{"compound": "ordered Mg₀.₅Cd₀.₅S₀.₅Se₀.₅", "space_group": "Pmm2, No. 25", "method": "HSE06", "calculated widest DOS gap near the Fermi level EF [eV]": 2.682, "calculated electronic gap between occupied and empty levels [eV]": 2.682}
{"compound": "InCu₃O₂", "space_group": "R3̄m, No. 166", "system": "F-on-O substitution, 1 of 8 replaced", "method": "PBEsol", "average nearest-neighbor distance at the 3-coordinate dopant site [angstrom]": 2.532, "relative change in mean atomic volume [%]": -1.759}